surface reaction Si₃H₈* → SiH₃SiHSiH₃* + H* over MnP-structured RhSi(011), Si-terminated, axes b < a < c, with a preadsorbed Cl density of 8.8 per nm², cell cross-section 1.58 nm^2 by RPBE//rev-vdW-DF2 (remark: an adsorbed state may be short-lived; the barrier may be far too high, as the path may not begin at the reactant's lowest pose; the layer rearranges into a higher form than its reference, and a lower one may exist; the barrier may be too low, as DFT didn't follow the whole path) -> reverse activation barrier from the separately adsorbed products 1.92 eV
SiH₂I₂(ad) → SiHI₂(ad) + H(ad) on Ni/Si-terminated NiSi(111) precovered with CO at 8.6 × 10¹⁴ cm⁻², cell cross-section 1.16 nm^2 by r2SCAN+rVV10//rev-vdW-DF2 (remark: the same calculation in rev-vdW-DF2 missed its lab check on clean surfaces' barriers; the surface itself rearranges; the layer rearranges into a higher form than its reference, and a lower one may exist; the barrier may be too low, as DFT didn't follow the whole path) -> reverse activation barrier from the separately adsorbed products 1.43 eV, energy of the transition state relative to the gas-phase reactant 1.51 eV
reaction N2H4* → 2 NH2* on Ir(111) precovered with 1.9 hfac per nm², 1.61 nm² cell, hfac: hexafluoroacetylacetonate by rev-vdW-DF2 (remark: this method missed its lab check on clean surfaces' barriers; the layer rearranges into a higher form than its reference, and a lower one may exist; the barrier may be too low, as DFT didn't follow the whole path) -> reverse activation barrier from the separately adsorbed products 1.28 eV
Si₂H₆* → SiH₃SiH₂* + H* on the Ni-terminated (100) surface of δ-Ni₂Si (b < a < c setting) with 2.9 PF₃/nm² preadsorbed, cell cross-section 1.05 nm^2 by optB88-vdW//rev-vdW-DF2 (remark: the same calculation in rev-vdW-DF2 missed its lab check on clean surfaces' barriers; the layer rearranges into a higher form than its reference, and a lower one may exist) -> reverse activation barrier from the separately adsorbed products 0.18 eV, energy of the transition state relative to the gas-phase reactant -2.51 eV, energy of the transition state less that on the clean surface, both relative to the gas 0.16 eV
HCHO(ads) → HCO(ads) + H(ads) on Ru(0001) with 0.6 nm⁻² of preadsorbed para-cymene, 1.59 nm² cell, cymene: p-cymene by rev-vdW-DF2 (remark: this method missed its lab check on clean surfaces' barriers; an adsorbed state may be short-lived) -> reverse activation barrier from the separately adsorbed products 0.39 eV
surface reaction SiH₂Cl₂* → SiHCl₂* + H* on the (110) face of CsCl-type RuSi with mixed Ru–Si termination and 2.1 preadsorbed C(CH2)3 per nm², 0.97 nm² cell, tmm: trimethylenemethane by r2SCAN+rVV10//rev-vdW-DF2 (remark: the same calculation in rev-vdW-DF2 missed its lab check on clean surfaces' barriers; the surface itself rearranges; the layer rearranges into a higher form than its reference, and a lower one may exist) -> reverse activation barrier from the separately adsorbed products 0.82 eV, energy of the transition state relative to the gas-phase reactant -1.16 eV, energy of the transition state less that on the clean surface, both relative to the gas 0.35 eV
reaction NiCl₂* + H* → NiCl* + HCl* on Si-terminated NiSi₂(111) precovered with 7.8 H per nm², cell cross-section 1.15 nm^2 by r2SCAN+rVV10//rev-vdW-DF2 (remark: the same calculation in rev-vdW-DF2 missed its lab check on clean surfaces' barriers; an adsorbed state may be short-lived; the layer rearranges into a higher form than its reference, and a lower one may exist) -> reverse activation barrier from the separately adsorbed products 0.85 eV
surface reaction SiH₂I₂* → SiHI₂* + H* over CoSi(100) (Co/Si termination) at an acac coverage of 2.6 per nm², 1.56 nm² cell, acac: acetylacetonate by r2SCAN+rVV10//rev-vdW-DF2 (remark: the same calculation in rev-vdW-DF2 missed its lab check on clean surfaces' barriers; the slab's lower magnetic state isn't used) -> reverse activation barrier from the separately adsorbed products 0.49 eV, energy of the transition state relative to the gas-phase reactant -0.99 eV
the reaction Si2H6* → SiH3SiH2* + H* on Mo(321) precovered with 6.3 I per nm², 1.11 nm² cell by optB88-vdW//rev-vdW-DF2 (remark: the same calculation in rev-vdW-DF2 missed its lab check on clean surfaces' barriers; the layer rearranges into a higher form than its reference, and a lower one may exist; an adsorbate has partly split; the saddle is mainly another motion than the bond's breaking) -> reverse activation barrier from the separately adsorbed products 1.01 eV
reaction Si₂H₆* + Cl* → SiH₃SiH₂* + HCl* on Si-terminated CoSi₂(111) precovered with 9.0 Cl per nm², cell cross-section 1.12 nm^2 by RPBE//rev-vdW-DF2 (remark: the surface itself rearranges; the layer rearranges into a higher form than its reference, and a lower one may exist; an adsorbed state may be short-lived; the barrier may be too high, as the path starts above the reactants' lowest state; may include a further rebuilding of the surface) -> reverse activation barrier from the separately adsorbed products 1.85 eV
elementary step CH₃CH₂I* → CH₂CH₂I* + H* on PF₃-covered Rh(111) with 3.0 preadsorbed PF₃ per nm², cell cross-section 1.01 nm^2 by optB88-vdW//rev-vdW-DF2 (remark: the same calculation in rev-vdW-DF2 missed its lab check on clean surfaces' barriers; an adsorbed state may be short-lived; further bonds break past the saddle) -> reverse activation barrier from the separately adsorbed products 0.52 eV
reaction SiH₂I₂* → SiH₂I* + I* on Si-terminated PtSi(011) (axes b < a < c) precovered with 15.8 Si per nm², cell cross-section 1.58 nm^2 by optB88-vdW//rev-vdW-DF2 (remark: the same calculation in rev-vdW-DF2 missed its lab check on clean surfaces' barriers; the surface itself rearranges; the layer rearranges into a lower form than its reference; the search may have missed a lower arrangement of the layer) -> reverse activation barrier from the separately adsorbed products 1.85 eV
the reaction SiH3Cl* → SiH3* + Cl* on Si-terminated IrSi(011) (axes b < a < c) precovered with 5.1 F per nm², 1.57 nm² cell by RPBE//rev-vdW-DF2 -> reverse activation barrier from the separately adsorbed products 2.43 eV, energy of the transition state relative to the gas-phase reactant 2.21 eV
AlH(CH₃)₂* → Al(CH₃)₂* + H* step on RuAl(100) with Al termination and 2.5 EtCp per nm² preadsorbed, cell cross-section 1.61 nm^2 by RPBE//rev-vdW-DF2 (remark: the layer rearranges into a higher form than its reference, and a lower one may exist; an adsorbed state may be short-lived; the search may have missed a lower arrangement of the layer) -> reverse activation barrier from the separately adsorbed products 0.13 eV
dissociation of Si₃H₈* into SiH₃SiHSiH₃* and H* on the Si-terminated C54 TiSi₂(111) surface precovered with 5.9 I atoms/nm², cell cross-section 1.36 nm^2 by RPBE//rev-vdW-DF2 (remark: the surface itself rearranges; the layer rearranges into a higher form than its reference, and a lower one may exist; the layer has a lower arrangement that the search missed) -> reverse activation barrier from the separately adsorbed products 0.48 eV
surface step H₂* → 2 H* over the Si-terminated (112) facet of the tetragonal polymorph of WSi₂ carrying 9.6 N per nm², cell cross-section 1.24 nm^2 by r2SCAN+rVV10//rev-vdW-DF2 (remark: the same calculation in rev-vdW-DF2 missed its lab check on clean surfaces' barriers; the surface itself rearranges; the layer has a lower arrangement that the search missed; counts from the reactant's rearranged layer; the top may be too high, as its layer is in a higher form than the reactant's; may include a further rebuilding of the surface) -> reverse activation barrier from the separately adsorbed products 3.91 eV
dissociation of N(CH₃)₂* into CH₃NCH₂* and H* on the Al-terminated Al₃Ta(110) surface precovered with 17.2 Al atoms/nm², cell cross-section 1.4 nm^2 by rev-vdW-DF2 (remark: this method missed its lab check on clean surfaces' barriers; the surface itself rearranges; the barrier may be too high, as the path starts above the reactants' lowest state; the saddle has no imaginary mode on a rigid slab) -> reverse activation barrier from the separately adsorbed products 0.97 eV
the reaction Si2H6* → SiH3SiH2* + H* on Si-terminated tetragonal MoSi2(112) precovered with 6.5 Br per nm², 1.24 nm² cell by r2SCAN+rVV10//rev-vdW-DF2 (remark: the same calculation in rev-vdW-DF2 missed its lab check on clean surfaces' barriers; the surface itself rearranges; the layer rearranges into a higher form than its reference, and a lower one may exist; the layer has a lower arrangement that the search missed) -> reverse activation barrier from the separately adsorbed products 0.99 eV
AlH(CH₃)₂* → AlH(CH₃)* + CH₃* on Al-terminated Al₃Ti(110) with 3.6 CH₃CH(CH₃)O nm⁻² preadsorbed, cell cross-section 1.4 nm^2 by RPBE//rev-vdW-DF2 (remark: the layer rearranges into a higher form than its reference, and a lower one may exist; only an estimate, as no saddle converged) -> reverse activation barrier from the separately adsorbed products 0.69 eV, energy of the transition state relative to the gas-phase reactant 0.41 eV
*Si₃H₈ decomposition to *SiH₃SiH₂ + *SiH₃ over the Si-terminated (110) facet of Mo₃Si already covered by 14.8 F adatoms per nm², cell cross-section 1.35 nm^2 by rev-vdW-DF2 (remark: this method missed its lab check on clean surfaces' barriers; the surface itself rearranges; the layer rearranges into a higher form than its reference, and a lower one may exist; the layer rearranges into a lower form than its reference; the layer has a lower arrangement that the search missed; counts from the reactant's rearranged layer; the top may be too high, as its layer is in a higher form than the reactant's; may include a further rebuilding of the surface; the barrier may be too low, as DFT didn't follow the whole path; an earlier saddle may be higher) -> reverse activation barrier from the separately adsorbed products 3.04 eV
dissociation of Si₃H₈* into SiH₃SiHSiH₃* and H* on the Si-terminated NbSi₂(101̄2) surface precovered with 13.7 Si atoms/nm², cell cross-section 1.53 nm^2 by RPBE//rev-vdW-DF2 (remark: the layer has a lower arrangement that the search missed) -> reverse activation barrier from the separately adsorbed products 1.70 eV, energy of the transition state relative to the gas-phase reactant 1.08 eV
the reaction C2H2* → CHC* + H* on Al/Rh-terminated RhAl(110) precovered with 15.8 Al per nm², 1.01 nm² cell by rev-vdW-DF2 (remark: this method missed its lab check on clean surfaces' barriers; the surface itself rearranges; an adsorbed state may be short-lived) -> reverse activation barrier from the separately adsorbed products 0.91 eV
*Si₃H₈ decomposition to *SiH₃SiH₂ + *SiH₃ over the Si-terminated (101̄2) facet of TaSi₂ already covered by 7.9 Br adatoms per nm², cell cross-section 1.53 nm^2 by optB88-vdW//rev-vdW-DF2 (remark: the same calculation in rev-vdW-DF2 missed its lab check on clean surfaces' barriers; the surface itself rearranges; an adsorbed state may be short-lived; the layer has a lower arrangement that the search missed; the layer rearranges into a higher form than its reference, and a lower one may exist; may include a further rebuilding of the surface; only an estimate, as no saddle converged) -> reverse activation barrier from the separately adsorbed products 1.19 eV